- Ga7AlAs8 (F-43m), Ni dopant on a Ga site, atomically ordered alloy, substitution at the 4a Wyckoff site, 4 neighbouring As atoms, average site–As distance 2.46 Å: DFT (r2SCAN) number of unpaired electrons in the 0 charge state 3, number of unpaired electrons in the -1 charge state 2, number of unpaired electrons in the -2 charge state 1, Ni local moment for q = 0 (PAW sphere) 1.26 μB, Ni local moment for q = -1 (PAW sphere) 1.10 μB, Ni local moment for q = -2 (PAW sphere) 0.70 μB
- inverse spinel Zn2SnO4 (P4122), Ni dopant on a Zn site, at the 4a Wyckoff position with 6 O nearest neighbours, average distance 2.13 Å: DFT (r2SCAN) number of unpaired electrons in the +2 charge state 0.0, number of unpaired electrons in the +1 charge state 1, number of unpaired electrons in the 0 charge state 2, Ni local moment for q = +1 (PAW sphere) 0.90 μB, Ni local moment for q = 0 (PAW sphere) 1.65 μB
- bixbyite La2O3, Ta dopant on a La site, Wyckoff position 24d, coordinated by 6 O at an average distance of 2.45 Å: DFT (r2SCAN) (remark: a lower state may be missing; the spin is unsure) number of unpaired electrons in the +2 charge state 0.0
- tellurobismuthite (Bi2Te3), W interstitial: r2SCAN+rVV10 (remark: the spin is unsure; a lower state may be missing) number of unpaired electrons in the +3 charge state 3, number of unpaired electrons in the +2 charge state 2, number of unpaired electrons in the 0 charge state 0.0, W local moment for q = +3 (PAW sphere) 2.29 μB, W local moment for q = +2 (PAW sphere) 1.60 μB
- rhombohedral BaTiO3, Rh dopant on a Ba site: DFT (r2SCAN) (remark: the spin is unsure) number of unpaired electrons in the +2 charge state 1, number of unpaired electrons in the +1 charge state 0.0, number of unpaired electrons in the 0 charge state 1, number of unpaired electrons in the -1 charge state 0.0, Rh local moment for q = +2 (PAW sphere) 0.66 μB, Rh local moment for q = 0 (PAW sphere) 0.82 μB
- InAl3P4 (P-43m), C interstitial, chemically ordered alloy: DFT (r2SCAN) (remark: the spin is unsure; a lower state may be missing) number of unpaired electrons in the +2 charge state 0.0, number of unpaired electrons in the +1 charge state 1, number of unpaired electrons in the 0 charge state 0.0, number of unpaired electrons in the -1 charge state 1, C local moment for q = +1 (PAW sphere) 0.34 μB, C local moment for q = -1 (PAW sphere) 0.33 μB
- ScAl7N8 (Cm), Bi on Al's site, an ordered alloy, on the 2a site with 4 N neighbours at a mean 1.91 Å: DFT (r2SCAN) number of unpaired electrons in the +2 charge state 0.0, number of unpaired electrons in the +1 charge state 1, number of unpaired electrons in the 0 charge state 0.0, number of unpaired electrons in the -1 charge state 1, number of unpaired electrons in the -2 charge state 0.0, Bi local moment for q = +1 (PAW sphere) 0.05 μB
- GaAlSb2 (P-4m2), vanadium dopant on a Ga site, chemically ordered alloy: r2SCAN+rVV10 number of unpaired electrons in the 0 charge state 2, number of unpaired electrons in the -1 charge state 3, V local moment for q = 0 (PAW sphere) 2.15 μB, V local moment for q = -1 (PAW sphere) 2.47 μB
- MgZnO2 (Pmc21), Bi dopant on a Zn site, chemically ordered alloy: DFT (r2SCAN) number of unpaired electrons in the +3 charge state 0.0, number of unpaired electrons in the +2 charge state 1, number of unpaired electrons in the +1 charge state 0.0, Bi local moment for q = +2 (PAW sphere) 0.07 μB
- Ge4Se3S (P-1), Mn dopant on a Ge site, ordered alloy, Wyckoff position 2i with 1 S and 2 Se neighbors at an average distance of 2.53 Å: r2SCAN+rVV10 number of unpaired electrons in the 0 charge state 5, Mn local moment for q = 0 (PAW sphere) 4.38 μB
- orthorhombic YF3 (Pnma), C on Y's site: DFT (r2SCAN) (remark: the spin is unsure) number of unpaired electrons in the +1 charge state 0.0, number of unpaired electrons in the -1 charge state 0.0, number of unpaired electrons in the -2 charge state 1, number of unpaired electrons in the -3 charge state 2, number of unpaired electrons in the -4 charge state 1, number of unpaired electrons in the -5 charge state 0.0
- normal spinel MgAl2O4, Ca dopant on an Al site: DFT (r2SCAN) number of unpaired electrons in the 0 charge state 1, number of unpaired electrons in the -1 charge state 0.0
- anosovite-type Ta3N5, Sc dopant on a Ta site, 4c site, 6-fold coordinated by nitrogen, average site–N distance 2.08 Å: DFT (r2SCAN) number of unpaired electrons in the +3 charge state 1, number of unpaired electrons in the +2 charge state 0.0, Sc local moment for q = +3 (PAW sphere) 0.06 μB
- YAG (Y3Al5O12) (Ia-3d), vanadium (V, which isn't a vacancy) on Al's site, on the 16a site with 6 O neighbours at a mean 1.92 Å: DFT (r2SCAN) number of unpaired electrons in the +2 charge state 0.0, number of unpaired electrons in the +1 charge state 1, number of unpaired electrons in the 0 charge state 2, number of unpaired electrons in the -1 charge state 3, V local moment for q = +1 (PAW sphere) 0.98 μB, V local moment for q = 0 (PAW sphere) 1.82 μB
- ferroelectric LiTaO3 (R3c), Br dopant on an O site: DFT (r2SCAN) number of unpaired electrons in the +5 charge state 0.0, number of unpaired electrons in the +3 charge state 0.0, number of unpaired electrons in the +1 charge state 0.0, number of unpaired electrons in the 0 charge state 1
- InAl3As4 (P-43m), interstitial W, an ordered alloy: DFT (r2SCAN) (remark: the spin is unsure; a lower state may be missing) number of unpaired electrons in the +3 charge state 3, number of unpaired electrons in the +2 charge state 2, number of unpaired electrons in the +1 charge state 1, number of unpaired electrons in the 0 charge state 0.0, W local moment for q = +3 (PAW sphere) 2.13 μB, W local moment for q = +2 (PAW sphere) 1.41 μB